DFT results

formula, case, theory, remark, result
a-As21In17Ag5Se57, -, r2SCAN+rVV10, a learned potential made the glass; this method failed its lab check; its conductivities tend to be low, AF thermal conductivity at 300 K 0.180 W/(m K); thermal diffusivity κ/(ρc) at 300 K 0.125 mm²/s
amorphous Si31Se64Te5, -, r2SCAN+rVV10, a learned potential made the glass; this method failed its lab check; its conductivities tend to be low, AF thermal conductivity at 100 K 0.115 W/(m K); AF thermal conductivity at 150 K 0.129 W/(m K); AF thermal conductivity at 200 K 0.138 W/(m K); AF thermal conductivity at 250 K 0.144 W/(m K); AF thermal conductivity at 400 K 0.152 W/(m K); AF thermal conductivity at 500 K 0.154 W/(m K)
amorphous 74.3HfO2–14.7TiO2–4.7Al2O3–6.3ZrO2 (mol%), -, r2SCAN+rVV10, a learned potential made the glass, harmonic vibrational heat capacity per unit mass at 100 K 0.126 J/g·K; harmonic vibrational heat capacity per unit mass at 150 K 0.192 J/g·K; harmonic vibrational heat capacity per unit mass at 200 K 0.246 J/g·K; harmonic vibrational heat capacity per unit mass at 250 K 0.286 J/g·K; harmonic vibrational heat capacity per unit mass at 300 K 0.316 J/g·K; harmonic vibrational heat capacity per unit mass at 400 K 0.355 J/g·K
a-La40O60, "substitutional Mo on the La site (Mo(La)), ⟨…⟩ over sites", HSE06, this method missed its lab check; a learned potential made the glass, "unrelaxed charge transition level from E_VBM, +1 → +2 in the +1 geometry 1.64 eV; vertical CTL (+1 → +2) depth from the CBM 3.14 eV; unrelaxed charge transition level from E_VBM, +1 → 0 in the +1 geometry 4.55 eV; vertical CTL (+1 → 0) depth from the CBM 0.25 eV; unrelaxed charge transition level from E_VBM, 0 → +1 in the 0 geometry 2.03 eV; vertical CTL (0 → +1) depth from the CBM 2.74 eV"
a-Sb33Sn15Se52, -, r2SCAN+rVV10, a learned potential made the glass; its conductivities tend to be high, Cahill-Pohl lower limit to the thermal conductivity at 300 K 0.29 W/(m K); high-T Cahill-Watson-Pohl minimum thermal conductivity 0.29 W/(m K); longitudinal sound velocity 2.43 km s⁻¹; transverse sound velocity 1.30 km s⁻¹
amorphous Sn52Zn28Al20 oxide, -, r2SCAN+rVV10, a learned potential made the glass, density 5.857 g/cm^3; tensile modulus 131.283 GPa; average number of nearest neighbors per cation 5.216; average bond distance 2.007 angstrom; energy of formation ΔEf -1.994 eV/atom
a-Zr0.85Ba0.15O1.345N0.336, -, r2SCAN+rVV10, a learned potential made the glass; this method failed its lab check; its conductivities tend to be low, AF thermal conductivity at 600 K 0.984 W/(m K)
a-Si0.95Y0.05O0.439N1.024, -, r2SCAN with HSE06's shift, a learned potential made the glass, calculated optical band gap Eg from the Tauc plot 4.783 eV; refractive index at a wavelength of 633 nm 1.914
amorphous Zn38Ga37In25 oxide, -, r2SCAN+rVV10, a learned potential made the glass; this method failed its lab check; its conductivities tend to be low, AF thermal conductivity at 600 K 0.863 W/(m K)
a-In14As5Se72Te9, -, r2SCAN+rVV10, a learned potential made the glass; its conductivities tend to be high, Cahill-Pohl lower limit to the thermal conductivity at 300 K 0.28 W/(m K); high-T Cahill-Watson-Pohl minimum thermal conductivity 0.29 W/(m K); longitudinal sound velocity 2.36 km s⁻¹; transverse sound velocity 1.28 km s⁻¹
a-Ge5Te64Se31, -, r2SCAN+rVV10, a learned potential made the glass; its conductivities tend to be high, Cahill-Pohl lower limit to the thermal conductivity at 300 K 0.23 W/(m K); high-T Cahill-Watson-Pohl minimum thermal conductivity 0.23 W/(m K); longitudinal sound velocity 2.12 km s⁻¹; transverse sound velocity 1.13 km s⁻¹
a-Si42.86N57.14, -, r2SCAN+rVV10, a learned potential made the glass, density 3.07 g/cm^3
amorphous In64Hf19Si17 oxide, -, r2SCAN+rVV10, a learned potential made the glass, optical relative permittivity ε_opt 3.91; total static dielectric constant 16.4
amorphous 55B2O3–26Al2O3–19Y2O3 (mol%), -, r2SCAN+rVV10, a learned potential made the glass, density 3.171 g/cm^3; tensile modulus 90.862 GPa; average number of nearest neighbors per cation 4.300; average bond distance 1.817 angstrom; energy of formation ΔEf -3.007 eV/atom
amorphous Al3O3N, "interstitial H, mean over sites, Fermi level at the valence band's top, against H2 molecules", r²SCAN, the same calculation in HSE06 failed its lab check in oxides; a learned potential made the glass, formation energy of the defect with charge +1 -1.68 eV; formation energy of the defect with charge 0 2.05 eV; formation energy of the defect with charge -1 3.23 eV
amorphous 83SiO2–17La2O3 (mol%), -, r²SCAN, a learned potential made the glass, per-atom formation energy -3.153 eV/atom